Simulation summary

Q: What does LAK + Boltzmann transport with a constant mean free path give for Cu3Sn (P63/mmc) (r2SCAN structure) (remark: the same calculation in r2SCAN missed its lab check)?
A: The low-field ordinary Hall constant at 295 K for a field applied along the a direction (positive if hole-like) is 1.54 ×10⁻¹⁰ m³/C, the initial slope dρ_H/dB of the ordinary Hall resistivity at 295 K for B ∥ c (negative if electron-like) is 1.91 ×10⁻¹⁰ m³/C and the 295 K ordinary Hall coeff. (low field, avg. over directions, − for electrons, + for holes) is 1.66 ×10⁻¹⁰ m³/C.

Q: What does CCSD(T)//ωB97X-D3(BJ) give for the gas-phase dissociation BH3(thf) → BH2(thf) + H (thf: tetrahydrofuran) (remark: not checked against measurements)?
A: The dissociation energy at 0 K is 4.33 eV.

Task: estimate the transition-state theory on optB88-vdW//r2SCAN+rVV10 result for the reaction [C8H17O3P]H* + RuO4 → [C8H17O3P]ORuO2(OH)* at a full inhibitor layer of octylphosphonic acid (bound by OctPO3H2 + OH* → PC8H18O3* + H2O; 4.1 per nm²), less one molecule per cell, on amorphous SiO2 with 4.1 OH per nm² (1.45 nm² cell, gas at 10 Pa) (remark: not checked against measurements; an unconfirmed saddle; one patch of a glass that a learned potential made; the reference layer relaxed to a lower form; the slab has a lower form; with estimated vibrations).
Answer: Arrhenius activation energy of the surface reaction starting from the adsorbed state at 250 °C 1.15 eV, log10(k/s⁻¹) from the adsorbed state at 250 °C 1.0, log10(k<sub>rev</sub>/s⁻¹) at 250 °C -1.7 and base-10 logarithm of the reactive sticking coefficient, 250 °C -9.8

Q: What does rev-vdW-DF2//r2SCAN+rVV10 give for AlMe2Cl adsorbed on fluorinated monoclinic HfO2(001), with 7.6 bridging F per nm² (coverage 0.95 per nm², intact) (remark: not checked against measurements; one of several forms of this termination; counts from the monomer, though the vapour can be largely dimers; the surface is metastable, as it has a lower form)?
A: The adsorption energy, defined as E(adsorbate/surface) − E(surface) − E(free adsorbate) is -1.82 eV.

Task: estimate the r2SCAN+rVV10//rev-vdW-DF2 result for the reaction TiBr4* → TiBr3* + Br* on Si-terminated C54-TiSi2(111) precovered with 8.8 Br per nm² (1.36 nm² cell) (remark: the same calculation in rev-vdW-DF2 missed its lab check on clean surfaces' barriers; the surface itself rearranges; it may split as it lands; the layer has a lower arrangement that the search missed; the barrier may be too high, as the path starts above the reactants' lowest state; the layer rearranges into a higher form than its reference, and a lower one may exist; the search may have missed a lower arrangement of the layer; may include a further rebuilding of the surface; the layer is metastable; DFT didn't follow the whole path).
Answer: activation barrier relative to the adsorbed reactant 2.80 eV

Q: What does PBEsol give for rutile TiO<sub>2</sub> with 1 Ba_Ti and 2 H_i per 8-f.u. cell (lowest-energy configuration in the search, zero-stress geometry, symmetry Cm, a ≤ b along the parent rutile axes) (remark: not checked against measurements; the rutile cell is partly reconstructed; undoped rutile TiO2 comes out much too soft; includes local shifts around the defects)?
A: The mean Ti polar displacement ⟨u<sub>a</sub>⟩ is 0.012 Å, the b component of the average Ti polar displacement is 0.022 Å, the mean Ti polar displacement along the c axis is 0.000 Å and the polarization P from ionic displacements and formal charges is 5.4 μC cm⁻².

Q: What does HSE06 on r2SCAN geometries give for the extrinsic stacking fault on (0001) in ZnO (P6<sub>3</sub>mc) (remark: not checked against measurements)?
A: The fault energy per unit area is 123 mJ/m².

Task: estimate the r2SCAN+rVV10//rev-vdW-DF2 result for the reaction 3 RhSi(s) + RhH(PF3)4(g) → 4/3 Rh2P(s) + 4/3 RhP2(s) + 3 SiF4(g) + 1/2 H2(g) (remark: this method missed its lab check, putting depositions too far uphill).
Answer: ZPE-uncorrected reaction energy (electronic energies only) -9.44 eV, Gibbs free energy change at 200 °C for gaseous reactants and products each at 1 bar -10.93 eV, Gibbs free energy change at 300 °C for gaseous reactants and products each at 1 bar -11.20 eV and Gibbs free energy change at 400 °C for gaseous reactants and products each at 1 bar -11.48 eV

Task: estimate the HSE06-D3(BJ)//r2SCAN+rVV10 with a CCSD(T) cluster correction result for the reaction H(g) + CH3* → CH4(g) (abstraction by a radical) at a surface Si atom on otherwise H-covered 4H-SiC(0001) (H on an adjacent Si, 0.98 nm² surface cell) (remark: r2SCAN+rVV10 missed its lab check on barriers).
Answer: transition-state energy relative to the adsorbed state 1.18 eV, saddle-point energy relative to the separated reactants 1.16 eV and energy barrier of the reverse surface reaction, from adsorbed products 2.00 eV

Q: What does r2SCAN-D4//ωB97X-D3(BJ) give for the gas-phase dissociative electron attachment e⁻ + AsHF → AsF⁻ + H (remark: not checked against measurements)?
A: The 0 K thermochemical threshold energy is 1.80 eV.

Task: estimate the LAK on r2SCAN geometries result for an O atom (bonded to 3 In; 1.72 Å from the defect) at interstitial H (charge +1; as a hydroxyl; nearest metals In at 2.5 Å, In at 2.7 Å, In at 2.8 Å, In at 2.8 Å and In at 2.9 Å) in amorphous ternary oxide containing indium and zinc in a mole ratio of 5 to 1 (remark: such values missed their lab check; a learned potential made the glass; the sign means little, as η is near 1).
Answer: ¹⁷O quadrupole coupling constant (C_Q) -3.38 MHz

Q: What does HSE06//r2SCAN+rVV10 give for initially bare (10-10)-oriented AlN after a surface uptake of 2.2 × 10¹⁴ HCl/cm² (0.93 nm² surface cell)?
A: The E<sub>HOMO</sub> of the slab's top half (vs. vacuum level) is -7.33 eV and the LUMO level of the upper half of the slab relative to vacuum is -2.85 eV.

Q: What does r2SCAN-D4//PBE0-D3(BJ) give for the gas-phase reaction Bi(OiPr)3 + H2O → Bi(OH)(OiPr)2 + iPrOH (remark: not checked against measurements)?
A: The reaction enthalpy at 298 K is 2.9 kJ mol⁻¹.

Q: What does r2SCAN give for a defect of charge +2 consisting of holes self-trapped as a peroxide in an amorphous oxide of indium, gallium and zinc in the atomic ratio 1:4:1 (charge +2, as a peroxide ion, with O bonded to Zn at 2.00 Å, In at 2.17 Å, and O bonded to Ga at 1.90 Å, Ga at 1.94 Å) (remark: a learned potential made the glass)?
A: The oxygen–oxygen bond length is 1.468 Å, the highest harmonic vibrational frequency of the defect atoms (host fixed) is 914 cm^-1 and the average Bader effective charge of the O in question is -0.71 e.

Task: estimate the ωB97M-V/SMD//B3LYP-D4 with no outer waters result for aqueous-phase [CrCl<sub>2</sub>(OH)(H<sub>2</sub>O)<sub>3</sub>] (geometry: octahedral, multiplicity: 4).
Answer: ε<sub>HOMO</sub> -9.895 eV, LUMO eigenvalue (state may have diffuse character) 0.029 eV, continuum solvation energy -155.6 kJ mol⁻¹ and molecular dipole moment 8.97 D

Q: What does PBEsol (partly with r2SCAN force constants) + T-matrix and Boltzmann transport give for boron-site carbon in c-BN (1×10²⁰ cm⁻³ defects in the -1 charge state, C displaced from the lattice site on relaxation, without phonon–carrier scattering) (remark: the same calculation in r2SCAN missed its lab check on dopants that give free carriers; the defect's scattering is probably a little low)?
A: The average phonon-defect scattering rate at 3 THz due to force-constant changes only is 0.16 ns⁻¹, the average phonon-defect scattering rate at 4 THz due to force-constant changes only is 0.56 ns⁻¹, the average phonon-defect scattering rate at 6 THz due to force-constant changes only is 4.1 ns⁻¹, the average phonon-defect scattering rate at 8 THz due to force-constant changes only is 32 ns⁻¹, the average phonon-defect scattering rate at 12 THz due to force-constant changes only is 68 ns⁻¹ and the average phonon-defect scattering rate at 16 THz due to force-constant changes only is 96 ns⁻¹.

Q: What does r2SCAN-D4/SMD//B3LYP-D4 with no outer waters give for the aqueous conversion of [Mn(C5H7O2)(H2O)4]⁺ (octahedral, sextet, ligand bound by 2 carbonyl O) to [Mn(C5H7O2)(H2O)3]⁺ (trigonal bipyramidal, sextet, ligand bound by 2 carbonyl O) (balanced by liquid water; ligand, in any protonation state: acetylacetonate) (remark: not checked against measurements)?
A: The standard Gibbs energy change (ΔG°, 25 °C) is 11.6 kJ mol⁻¹.

Task: estimate the ωB97M-V//ωB97X-D3(BJ) result for the gas-phase DI channel e⁻ + SiOF(OH) → 2e⁻ + SiF(OH)⁺ + O (remark: not checked against measurements).
Answer: 0 K thermochemical threshold energy 15.27 eV

Q: What does LAK on r2SCAN geometries give for an O atom (bonded to 4 In; 2.56 Å from the defect) at interstitial H (charge -1; as H on metal; nearest metals In at 1.8 Å, In at 1.9 Å, Zn at 3.1 Å, In at 3.3 Å and Ga at 3.3 Å) in amorphous In-Ga-Zn oxide (In:Ga:Zn = 4:1:1) (remark: such values missed their lab check; a learned potential made the glass; usually not the lowest form at this charge)?
A: The ¹⁷O quadrupole coupling constant (C_Q) is -2.32 MHz.

Q: What does RPBE give for the (11-20) twin plane in WC-type WC (remark: not checked against measurements)?
A: The separation energy is 4.49 J m-2.

Q: What does transition-state theory with Eckart tunneling on ωB97M-V//ωB97X-D3(BJ) give for the gas-phase reaction Si(CH3)3(NHSi(CH3)3) + SiF(OH)(OSiH3)2 → Si(CH3)3(OSiF(OSiH3)2) + Si(CH3)3(NH2) (second reactant: a molecular model of a silanol beside a fluoride; surface modeled: silica) (remark: not checked against measurements)?
A: The log10(k<sub>∞</sub>/cm³ molecule⁻¹ s⁻¹) at 100 °C is -25.8, the log10(k<sub>∞</sub>/cm³ molecule⁻¹ s⁻¹) at 200 °C is -24.3, the log10(k<sub>∞</sub>/cm³ molecule⁻¹ s⁻¹) at 300 °C is -23.3 and the log10(k<sub>∞</sub>/cm³ molecule⁻¹ s⁻¹) at 400 °C is -22.6.

Task: estimate the B2GP-PLYP-D3(BJ)//ωB97X-D3(BJ) result for the gas-phase dissociative electron attachment e⁻ + MoCpCl(CO) → MoCp(CO)⁻ + Cl (remark: not checked against measurements; a ground state's spin is unsure).
Answer: 0 K thermochemical threshold energy 3.78 eV

Q: What does RPBE//rev-vdW-DF2 give for Al(C<sub>2</sub>H<sub>5</sub>)<sub>3</sub> adsorbed on aluminum-terminated RuAl(100) after deposition of 14.9 at./nm² of aluminum (surface cell area 1.07 nm²) (remark: the same calculation in rev-vdW-DF2 missed its lab check on clean surfaces; an adsorbed state may be short-lived; the layer is metastable)?
A: The energy of adsorption (negative = exothermic) is -0.11 eV and the ΔE<sub>ads</sub> relative to the clean surface (positive = weaker adsorption) is 0.19 eV.

Task: estimate the HSE06 result for interstitial Rh in beta-Si3N4 (P63/m) (net spin 0 μB at charge -1 and 1 μB at charge -2) (remark: one charge is never the lowest (negative U); such energies were too low in their lab check).
Answer: vertical electron photoionization energy of the defect in charge state -2 1.21 eV and vertical emission energy for radiative hole capture at charge state -2 4.56 eV

Q: What does r2SCAN+rVV10 give for the head-to-tail 90° domain wall on (101) in polar orthorhombic (Pca21) ZrO2 (a twin that exchanges a and c, by the operation (c,b,a))?
A: The avg. Zr bond length, mid-domain is 2.160 Å, the mean bond distance around Zr atoms at the domain wall is 2.170 Å and the mean bond length of Zr at the moving wall's transition state is 2.191 Å.

Q: What does HSE06-D3(BJ)//r2SCAN+rVV10 give for the etch step (*Si)GeHCl2 + HF(g) → *SiH + GeHCl2F(g) (HF breaking the last Ge-Si back bond) on H/Si(111) at a coverage of one H on every top-layer Si atom (1.15 nm² surface cell) (remark: not checked against measurements)?
A: The adsorption energy E<sub>ads</sub> before reaction (negative = exothermic) is -0.25 eV, the ΔE (separated reactants → separated products) is 0.36 eV, the energy of reaction from infinitely separated reactants to surface-bound products prior to desorption is 0.03 eV and the energy required to desorb the volatile reaction product is 0.33 eV.

Q: What does RPBE//r2SCAN+rVV10 give for the reaction SnCl3* + F* + SiCl4(g) → SnCl4* + SiFCl3(g) at a top Sn atom (originally bonded to 6 F) on (001) SnF<sub>4</sub> (1.65 nm² surface cell) (remark: not checked against measurements; a state may be metastable)?
A: The ΔE of ligand uptake is -0.35 eV.

Task: estimate the ωB97M-V//ωB97X-D3(BJ) result for the gas-phase DI channel e⁻ + CoCl<sub>2</sub>(OH<sub>2</sub>) → 2e⁻ + CoCl(OH<sub>2</sub>)⁺ + Cl (remark: not checked against measurements).
Answer: 0 K thermochemical threshold energy 11.32 eV

Task: estimate the LC-ωPBE-D3(BJ)/SMD//B3LYP-D4 result for the aqueous HCl + Si(OH)<sub>3</sub>(OHf(OH)<sub>3</sub>) reaction that gives Si(OH)<sub>4</sub> + HfCl(OH)<sub>3</sub> (1 M in pure H2O, no dissociation, no explicit solvent waters) (remark: checked against only a few measurements).
Answer: change in Gibbs energy on reaction at 25 °C -23.2 kJ mol⁻¹

Q: What does r2SCAN give for a Ga atom (bonded to 4 O; 2.88 Å from the defect) at interstitial H (charge +1; as a hydroxyl; nearest metals Zn at 2.4 Å, In at 2.5 Å, Ga at 2.6 Å, Ga at 2.9 Å and In at 2.9 Å) in a-In–Ga–Zn–O with cation ratio In:Ga:Zn = 3:1:2 (remark: not checked against measurements; a learned potential made the glass; includes a lasting rearrangement of the glass; without the cell's charged background, about 0.2 eV higher per unit of positive charge; with the core hole its sign may differ)?
A: The Ga 1s XPS binding energy shift (initial-state approximation) referenced to the mean of all Ga sites in the defect-free film is -0.20 eV and the initial-state ΔBE(Ga 1s) vs. the same atom without the defect is 0.07 eV.

Q: What does r2SCAN+rVV10 give for one K atom on free-standing graphene with a divacancy whose 4 rim atoms each carry one H (remark: this method missed its lab check)?
A: The E<sub>b</sub> at the lowest-energy site, relative to the free atom (positive = bound) is 1.57 eV, the E<sub>TS</sub> − E<sub>free</sub> atom for penetration through the sheet is 3.13 eV, the most favourable site energy per K atom relative to bulk K is -0.65 eV, the energy change on moving one K atom from the bulk to the transition state for crossing the sheet is 4.05 eV, the relative energy of the deepest site (zero: adatom on pristine sheet) is -0.12 eV and the energy relative to an adatom on the pristine sheet at the transition state for passing through is 4.59 eV.

Task: estimate the PBEsol + Boltzmann transport with a constant relaxation time result for monoclinic Ni<sub>3</sub>Ta (relaxed using the r2SCAN functional, a the shortest axis and c the longest) (remark: the same calculation in r2SCAN missed its lab check on Hall coefficients for a constant mean free path; the mean Hall coefficient's sign depends on the scattering that is assumed; so anisotropic that a polycrystal's value can lie far from the mean).
Answer: 295 K ordinary Hall coeff. (low field, avg. over directions, − for electrons, + for holes) 4.55 ×10⁻¹⁰ m³/C